[r2SCAN+rVV10 with HSE06 band edges] SrCaSi(100)/Nd2O3(0001) (remark: 4f levels left out): barrier height for holes going from the film to the substrate = 3.64 eV, barrier height for electrons going from the substrate to the film = -0.79 eV
[r2SCAN+rVV10 with HSE06 band edges] R-3 La4Ti3O12(0001) on P63/mmc MoS2(0001): barrier height for holes going from the film to the substrate = -0.66 eV, barrier height for electrons going from the substrate to the film = 2.38 eV
[r2SCAN+rVV10 with HSE06 band edges] MgCN2(11-20)/RuP2(010): barrier height for holes going from the film to the substrate = -1.28 eV, barrier height for electrons going from the substrate to the film = 2.70 eV
[r2SCAN+rVV10 with HSE06 band edges] MgGeAs2(001)/SmSF(001) (remark: 4f levels left out): barrier height for holes going from the film to the substrate = 1.97 eV, barrier height for electrons going from the substrate to the film = 1.44 eV
[r2SCAN+rVV10 with HSE06 band edges] rhombohedral BaTiO3(11-20)/NiFe2O4(100) [spinel (110)]: barrier height for holes going from the film to the substrate = -1.07 eV, barrier height for electrons going from the substrate to the film = 0.08 eV
[r2SCAN+rVV10 with HSE06 band edges] RbLuSe2(0001)/CuInSe2(101): barrier height for holes going from the film to the substrate = 0.68 eV, barrier height for electrons going from the substrate to the film = 2.60 eV
[r2SCAN+rVV10 with HSE06 band edges] P42/mnm MgF2(100) on P3121 GeO2(10-11): barrier height for holes going from the film to the substrate = -1.55 eV, barrier height for electrons going from the substrate to the film = 2.65 eV
[r2SCAN+rVV10 with HSE06 band edges] ScVO4(100)/NaYS2(0001): barrier height for holes going from the film to the substrate = -3.54 eV, barrier height for electrons going from the substrate to the film = -2.58 eV
[r2SCAN+rVV10 with HSE06 band edges] P-4m2 Ga2AsP(001) [zincblende (100)] on I-42d ZnSiAs2(100), fit 4 (remark: not checked against measurements): barrier height for holes going from the film to the substrate = -0.05 eV, barrier height for electrons going from the substrate to the film = 0.01 eV
[r2SCAN+rVV10 with HSE06 band edges] Pna21 CdP2(100) on P4/nmm BiOF(001): barrier height for holes going from the film to the substrate = 2.91 eV
[r2SCAN+rVV10 with HSE06 band edges] P21 HfZrO4(001) [ferroelectric hafnia (100)] on R-3c RhF3(01-12): barrier height for holes going from the film to the substrate = 0.08 eV, barrier height for electrons going from the substrate to the film = 2.59 eV
[r2SCAN+rVV10 with HSE06 band edges] HfS2(0001)/SiS2(100): barrier height for holes going from the film to the substrate = 0.09 eV, barrier height for electrons going from the substrate to the film = -1.94 eV
[r2SCAN+rVV10 with HSE06 band edges] Ba2OTe(001)/CaF2(110): barrier height for holes going from the film to the substrate = 4.95 eV, barrier height for electrons going from the substrate to the film = -2.13 eV
[r2SCAN+rVV10 with HSE06 band edges] Y3Al5O12(110)/rhombohedral GeTe(11-20): barrier height for holes going from the film to the substrate = -3.88 eV, barrier height for electrons going from the substrate to the film = 1.67 eV
[r2SCAN+rVV10 with HSE06 band edges] Ia-3 AgSbF6(110) on F-43m InSb(110): barrier height for holes going from the film to the substrate = -2.75 eV
[r2SCAN+rVV10 with HSE06 band edges] C2/m ZnV2O6(001) on P-4m2 Ga2AsP(100) [zincblende (110)]: barrier height for holes going from the film to the substrate = -2.28 eV, barrier height for electrons going from the substrate to the film = -0.46 eV
[r2SCAN+rVV10 with HSE06 band edges] GeSe(100)/rhombohedral Ga2O3(10-11): barrier height for holes going from the film to the substrate = 3.68 eV, barrier height for electrons going from the substrate to the film = 0.37 eV
[r2SCAN+rVV10 with HSE06 band edges] CdTe(100)/LiCoO2(10-14): barrier height for holes going from the film to the substrate = 1.89 eV, barrier height for electrons going from the substrate to the film = -1.07 eV
[r2SCAN+rVV10 with HSE06 band edges] P63/mmc WS2(0001) on Cmcm BaPdS2(110): barrier height for holes going from the film to the substrate = -0.72 eV, barrier height for electrons going from the substrate to the film = -0.42 eV
[r2SCAN+rVV10 with HSE06 band edges] CdSiAs2(101)/ZnGeAs2(101), coincidence cell 2 (remark: not checked against measurements): barrier height for holes going from the film to the substrate = -0.28 eV, barrier height for electrons going from the substrate to the film = 0.15 eV
[r2SCAN+rVV10 with HSE06 band edges] P-3m1 La2O2Se(0001) on Pnma GeS(001): barrier height for holes going from the film to the substrate = -1.23 eV, barrier height for electrons going from the substrate to the film = 0.34 eV
[r2SCAN+rVV10 with HSE06 band edges] Fddd RuGa2(010) on P63mc CuI(10-10): barrier height for holes going from the film to the substrate = 1.09 eV, barrier height for electrons going from the substrate to the film = -0.92 eV
[r2SCAN+rVV10 with HSE06 band edges] HgCdTe2(001) [zincblende (100)]/tetragonal BaTiO3(100): barrier height for holes going from the film to the substrate = 2.44 eV, barrier height for electrons going from the substrate to the film = -0.41 eV
[r2SCAN+rVV10 with HSE06 band edges] NaScO2(0001)/BaPbO3(110): barrier height for holes going from the film to the substrate = 0.45 eV, barrier height for electrons going from the substrate to the film = 5.72 eV
[r2SCAN+rVV10 with HSE06 band edges] PbZrO3(001)/Sb2S3(100): barrier height for holes going from the film to the substrate = -0.56 eV, barrier height for electrons going from the substrate to the film = 1.19 eV
[r2SCAN+rVV10 with HSE06 band edges] CaCN2(11-20)/La2O2S(01-11): barrier height for holes going from the film to the substrate = -0.06 eV, barrier height for electrons going from the substrate to the film = 0.71 eV
[r2SCAN+rVV10 with HSE06 band edges] TiO2(110) (P42/mnm)/AlN(10-10): barrier height for holes going from the film to the substrate = -0.59 eV, barrier height for electrons going from the substrate to the film = -2.86 eV
[r2SCAN+rVV10 with dielectric-dependent hybrid r2SCAN band edges] AlSb(110)/InAs(110): barrier height for holes going from the film to the substrate = 0.17 eV; vs measured: the interface of InAs with AlSb: valence band offset 0.11 eV (AlSb's edge is the higher, 300 K)
[r2SCAN+rVV10 with HSE06 band edges] t-HfO2(001)/BaTe3(001): barrier height for holes going from the film to the substrate = -2.34 eV, barrier height for electrons going from the substrate to the film = 2.59 eV
[r2SCAN+rVV10 with HSE06 band edges] Lu2SiO5(11-1)/Ca2Si(001): barrier height for holes going from the film to the substrate = -4.88 eV, barrier height for electrons going from the substrate to the film = 0.96 eV
[HSE06] GaSb(110)/cubic CdSe(110), coincidence cell 2 (remark: this method missed its lab check): barrier height for holes going from the film to the substrate = 1.53 eV, barrier height for electrons going from the substrate to the film = 0.79 eV
[r2SCAN+rVV10] AgInS2(101)/AgGaSe2(101) (remark: not checked against measurements): barrier height for holes going from the film to the substrate = -0.25 eV, barrier height for electrons going from the substrate to the film = -0.28 eV